{"compound": "Ta2MnFeIr2Al2", "space_group": "P-4m2, no. 115", "method": "DFT-PBEsol", "incompressibility [GPa]": 248}
{"compound": "C12H12Br4CuN2", "space_group": "P-1, no. 2", "system": "-0.8% biaxial strain in the (100) plane", "method": "rVV10", "remark": "doubtful: a missing or small moment may come from starting with too little spin, or none", "DOS within ~0.4 eV of E_F [states/eV per atom]": 0.086}
{"compound": "C6H4Br2O2S", "space_group": "Pc, no. 7", "method": "rVV10", "incompressibility [GPa]": 14}
{"compound": "Ga3InAlN5", "space_group": "R3m, no. 160", "method": "PET-OMat-S (machine-learned potential)", "single-crystal elastic constant C44 [GPa]": 107.1, "ν_VRH": 0.251, "polycrystalline longitudinal elastic wave velocity v_l [km s⁻¹]": 7.228, "transverse sound velocity v_t of the polycrystalline aggregate [km s⁻¹]": 4.165, "elastic-constant Debye temperature T_D [K]": 636.2}
{"compound": "NiNbO3", "space_group": "R-3c", "method": "DFT-PBEsol", "DOS within ~0.2 eV of E_F [states/eV per atom]": 0.737, "DOS spin polarization near E_F [%]": -97.78, "largest on-site spin moment [Bohr magnetons]": 0.992}
{"compound": "Co6BSiGe", "space_group": "P-6, no. 174", "system": "no spin", "method": "DFT (LDA)", "DOS within ~0.2 eV of E_F [states/eV per atom]": 1.597}
{"compound": "vanadium(IV) oxide(R)", "system": "+1.5% uniaxial strain along [110]", "method": "DFT-r2SCAN", "DOS within ~0.2 eV of E_F [states/eV per atom]": 0.463, "DOS spin polarization near E_F [%]": 100, "largest on-site spin moment [Bohr magnetons]": 1.146, "strain-induced change in total energy [meV atom⁻¹]": 2.988, "axial stress under uniaxial loading (tensile positive) [GPa]": 6.761}
{"compound": "GeSe2 (germanium(IV) selenide)", "space_group": "P2_1/c, no. 14", "system": "on the lattice of SiSe2", "method": "HSE06+D3", "mean nearest-neighbour distance [Å]": 2.358, "average Ge-site bond length (4 nearest neighbors) [Å]": 2.360}